Calculated properties

Q: What does rev-vdW-DF2 give for atomic H on B-precovered Mo(110) (23.2 B/nm²) (simulation cell of 1.12 nm² in the surface plane)?
A: The net charge of the adsorbed species by Bader analysis is -0.45 e, the ΔWF on adsorption is -0.07 eV and the highest unscaled harmonic adsorbate frequency ω_max is 2369 cm-1.

Task: estimate the PBE0-D3(BJ)//ωB97X-D3(BJ) result for the gas-phase dissociation SiH3(OMe) → SiH2(OMe) + H (remark: not checked against measurements).
Answer: bond cleavage energy at 0 K 3.71 eV

Task: estimate the r²SCAN ΔSCF result for Sn at the Ga position complexed with a Ga vacancy in monoclinic gallium(III) oxide (charge -2, on the Ga site with 4 O at 1.84 to 1.87 Å, atom: Sn with 6 O at 2.01 to 2.06 Å, part of the defect) (remark: such values missed their lab check, which had only other elements).
Answer: Sn 3d core-level shift with respect to Sn_Ga in the +1 charge state -1.69 eV, Sn 3d initial-state CLS vs. Sn_Ga (q = +1) -1.72 eV and core-hole screening contribution to the Sn 3d binding-energy shift with respect to substitutional Sn_Ga with charge +1 0.03 eV

Task: estimate the r2SCAN result for interstitial H in non-crystalline In2O3 (independent structural model 3 with 180 atoms) (remark: a learned potential made the glass; the activation energy is too high, to judge by measurements).
Answer: percolation barrier for migration, referenced to the deepest site, charge +1 1.42 eV